Computed values

At the DFT (PBEsol) level, Ge$_3$Ti$_4$W (C2/c) (remark: doubtful: it relaxed to a cell whose proportions differ from the given one's by over 8%) shows an average DOS within approximately ±0.4 eV of the Fermi level of 0.767 states/eV per atom.
According to DFT (PBEsol), pentatitanium trisilicide (Ti$_5$Si$_3$) (I4/mcm) has an average DOS within approximately ±0.4 eV of the Fermi level of 1.021 states/eV per atom.
According to r2SCAN+rVV10, an Au substitutional on Co ($\mathrm{Au_{Co}}$) in Al$_3$CoPd$_2$ (P4/mmm) (1-in-4 replacement) has an average DOS within approximately ±0.4 eV of the Fermi level of 0.313 states/eV per atom, a spin polarisation in the vicinity of the Fermi level of -13.64 % and a highest spin magnetic moment among all atomic sites of 1.334 Bohr magnetons.
At the r2SCAN+D3(BJ) level, Hf$_3$S$_4$Se$_4$Ta (Cm) shows an average DOS within approximately ±0.4 eV of the Fermi level of 0.264 states/eV per atom.
At the r2SCAN meta-GGA level, the neutral Co vacancy ($\mathrm{V_{Co}}$) in CoRhSi$_2$Sr (I-4m2) (calculated in a cell of 25 atoms) shows an average DOS within approximately ±0.4 eV of the Fermi level of 0.390 states/eV per atom.
At the DFT (PBEsol) level, Nb substituting for Zr (14-fold site) in Zr3Sb4 (I4/mmm) (1 in 15) shows an average DOS within approximately ±0.4 eV of the Fermi level of 0.543 states/eV per atom.
According to r2SCAN+SOC, a neutral N vacancy (site 3 of 4) in Zr7TiN8 (P4/mmm) (32-atom cell) has an average DOS within approximately ±0.4 eV of the Fermi level of 0.363 states/eV per atom.
According to DFT-LDA, a W substitutional on Sc ($\mathrm{W_{Sc}}$) in Pt$_2$RhSc (P4/mmm) (1-in-8 replacement) has an average DOS within approximately ±0.4 eV of the Fermi level of 0.728 states/eV per atom.
At the r2SCAN+D3(BJ) level, a Zr substitutional on Nb ($\mathrm{Zr_{Nb}}$) (site 2 of 5) in Al$_2$C$_4$Nb$_5$Ti (P3m1) (1-in-20 replacement) shows an average DOS within approximately ±0.4 eV of the Fermi level of 0.316 states/eV per atom.
At the DFT (PBEsol) level, Bi substituting for Nb (4-fold site) in Nb5Si3 (Fmmm) (1 in 20) shows an average DOS within approximately ±0.4 eV of the Fermi level of 0.502 states/eV per atom.
According to DFT (PBEsol), neutral antisite Bi on the Ag sublattice ($\mathrm{Bi_{Ag}}$) (4-fold site) in Ag$_3$Ba$_2$Bi$_4$Y (P-4m2) (calculated in a cell of 30 atoms) has an average DOS within approximately ±0.4 eV of the Fermi level of 0.344 states/eV per atom.
According to rev-vdW-DF2, C$_{12}$Li (P6/mmm) has an average DOS within approximately ±0.4 eV of the Fermi level of 0.127 states/eV per atom.
At the r2SCAN meta-GGA level, the neutral Ag vacancy ($\mathrm{V_{Ag}}$) (14-fold site) in Ag$_4$CaLaMg$_2$ (R-3m) (calculated in a cell of 32 atoms) shows an average DOS within approximately ±0.4 eV of the Fermi level of 0.557 states/eV per atom.
According to r2SCAN+SOC, La8Ge5As (I-4) has an average DOS within approximately ±0.4 eV of the Fermi level of 0.631 states/eV per atom.
According to DFT (PBEsol), a Sn substitutional on Bi ($\mathrm{Sn_{Bi}}$) in Bi$_2$Hf$_6$V (P31m) (1-in-6 replacement) has an average DOS within approximately ±0.4 eV of the Fermi level of 0.777 states/eV per atom.
At the DFT (PBEsol) level, a neutral P vacancy (next to 3 Hf and 6 Os) in HfOsP (P31m) (27-atom cell) shows an average DOS within approximately ±0.4 eV of the Fermi level of 0.383 states/eV per atom.
According to DFT (PBEsol), GeS$_5$Sc$_6$ (C2/m) has an average DOS within approximately ±0.4 eV of the Fermi level of 0.436 states/eV per atom.
At the HSE06 hybrid DFT level, a Sn substitutional on Bi ($\mathrm{Sn_{Bi}}$) in AuBi$_2$Y (P4/mmm) (1-in-16 replacement) shows an average DOS within approximately ±0.4 eV of the Fermi level of 0.405 states/eV per atom.
At the r2SCAN+rVV10 level, Se$_7$TeTi$_2$Zr$_2$ (Pm) shows an average DOS within approximately ±0.4 eV of the Fermi level of 0.239 states/eV per atom.
According to r2SCAN+SOC, a F substitutional on N ($\mathrm{F_{N}}$) in Ga$_2$NV$_3$ (P4$_1$32) (1-in-4 replacement) has an average DOS within approximately ±0.4 eV of the Fermi level of 0.637 states/eV per atom.
At the mBEEF level, Br substituting for S in UPS (P4/nmm) (25% Br) shows an average DOS within approximately ±0.4 eV of the Fermi level of 1.262 states/eV per atom, a spin polarisation in the vicinity of the Fermi level of 82.34 %, a net spin magnetic moment per cell of 10.27 Bohr magnetons and a highest spin magnetic moment among all atomic sites of 2.519 Bohr magnetons.
According to vdW-DF-cx, an Al substitutional on Sn ($\mathrm{Al_{Sn}}$) (site 2 of 3) in Bi$_3$SbSn$_3$ (P-1) (with 16.7% aluminum) has an average DOS within approximately ±0.4 eV of the Fermi level of 0.541 states/eV per atom.
According to HSE06 hybrid DFT, a K substitutional on Sr ($\mathrm{K_{Sr}}$) in Al$_4$BaSr (F-43m) (1-in-4 replacement) has an average DOS within approximately ±0.4 eV of the Fermi level of 0.451 states/eV per atom.
According to r2SCAN meta-GGA, the neutral Mo vacancy ($\mathrm{V_{Mo}}$) (next to 8 Mo) in Mo$_2$Ta (P-3m1) (calculated in a cell of 36 atoms) has an average DOS within approximately ±0.4 eV of the Fermi level of 0.628 states/eV per atom.